Computed values

According to DFT-r2SCAN, tetragonal Ag2CdO4 (I4_1/amd) has a density of 6.47 g/cc, an energy above the lowest-energy combination of other phases of 117 meV atom⁻¹ and a cohesive energy of 2.95 eV/atom.

At the r²SCAN+U level, orthorhombic CuZn2TeO6 (Ibca) shows a density of 6.28 g/cc and an energy above the lowest-energy combination of other phases of 27 meV atom⁻¹.

According to DFT-PBEsol, orthorhombic BaAgIn4 (Cmcm) has a density of 7.44 g/cc, an energy above the lowest-energy combination of other phases of 20 meV atom⁻¹ and an electronic DOS g(EF) of 0.34 per eV per atom.

According to r²SCAN+U, monoclinic AlCrCl6 (C2) has a density of 2.57 g/cc and an energy above the lowest-energy combination of other phases of -3 meV atom⁻¹.

According to DFT-r2SCAN, tetragonal ScTi4N5 (I4/m) has a density of 5.19 g/cc, an energy above the lowest-energy combination of other phases of 16 meV atom⁻¹, a cohesive energy of 6.65 eV/atom and an electronic DOS g(EF) of 0.40 per eV per atom.

According to DFT-r2SCAN, monoclinic Ba2BiTaO6 (C2/m) has a density of 8.01 g/cc, an energy above the lowest-energy combination of other phases of 10 meV atom⁻¹ and a cohesive energy of 5.91 eV/atom.

At the r²SCAN+D4 level, trigonal GeSb4S4 (P-3m1) shows a density of 4.97 g/cc, an energy above the lowest-energy combination of other phases of 104 meV atom⁻¹ and an electronic DOS g(EF) of 0.03 per eV per atom.

At the r²SCAN+rVV10 level, monoclinic KAg3Te2 (C2/m) shows a density of 6.32 g/cc, an energy above the lowest-energy combination of other phases of -4 meV atom⁻¹ and a cohesive energy of 3.01 eV/atom.

At the DFT-r2SCAN level, tetragonal Ag2Au3Zn3 (P4mm) shows a density of 12.97 g/cc, an energy above the lowest-energy combination of other phases of 30 meV atom⁻¹, a cohesive energy of 2.71 eV/atom and an electronic DOS g(EF) of 0.25 per eV per atom.

According to DFT-r2SCAN, monoclinic YMoN3 (C2/c) has a density of 5.06 g/cc, an energy above the lowest-energy combination of other phases of -63 meV atom⁻¹ and a cohesive energy of 5.93 eV/atom.

At the DFT-r2SCAN level, orthorhombic La3Cu4Ga4 (Immm) shows a density of 6.92 g/cc, an energy above the lowest-energy combination of other phases of 35 meV atom⁻¹, a cohesive energy of 4.00 eV/atom and an electronic DOS g(EF) of 0.80 per eV per atom.

At the DFT-r2SCAN level, monoclinic BiRuO4 (P2_1/c) shows a density of 8.21 g/cc, an energy above the lowest-energy combination of other phases of -19 meV atom⁻¹ and a cohesive energy of 4.52 eV/atom.

At the r²SCAN+rVV10 level, tetragonal KIr2Sb2 (I4/mmm) shows a density of 8.97 g/cc, an energy above the lowest-energy combination of other phases of 40 meV atom⁻¹, a cohesive energy of 4.66 eV/atom and an electronic DOS g(EF) of 0.33 per eV per atom.

According to r²SCAN+U, VSbO5 (C2/c) has a density of 4.16 g/cc and an energy above the lowest-energy combination of other phases of -34 meV atom⁻¹.

According to r²SCAN+rVV10, Sn2OF5 (P-1) (no spin) has a density of 5.17 g/cc and a cohesive energy of 4.31 eV/atom.

At the r²SCAN+U level, Cu2Mg3(AsO4)4 (P1) shows a density of 4.07 g/cc and an energy above the lowest-energy combination of other phases of 117 meV atom⁻¹.